Simulation summary

r2SCAN meta-GGA run on Ta₂Nb₄Si₅ (Ibam) finished: permittivity at 633 nm (ε1) = 3.9, permittivity at 633 nm (ε2) = 19
r2SCAN meta-GGA run on Sc₃IrGa₃ (C2/m) finished: permittivity at 633 nm (ε1) = -0.99, permittivity at 633 nm (ε2) = 16
r2SCAN meta-GGA run on Ba₂PdAu₃ (Pmm2) finished: permittivity at 633 nm (ε1) = 2.0, permittivity at 633 nm (ε2) = 11
r2SCAN meta-GGA run on YAg4Zn (C2/m) finished: permittivity at 633 nm (ε1) = -7.5, permittivity at 633 nm (ε2) = 18
r2SCAN meta-GGA run on RhPdB (C2/m) finished: permittivity at 633 nm (ε1) = -6.7, permittivity at 633 nm (ε2) = 19
r2SCAN meta-GGA run on Mg₅Pt₄Cu (P4/mmm) finished: permittivity at 633 nm (ε1) = -14, permittivity at 633 nm (ε2) = 16
r2SCAN meta-GGA run on Y2Pd15Ag2 (R-3m) finished: permittivity at 633 nm (ε1) = -6.7, permittivity at 633 nm (ε2) = 18
r2SCAN meta-GGA run on NbWB₂ (Amm2) finished: permittivity at 633 nm (ε1) = -1.0, permittivity at 633 nm (ε2) = 18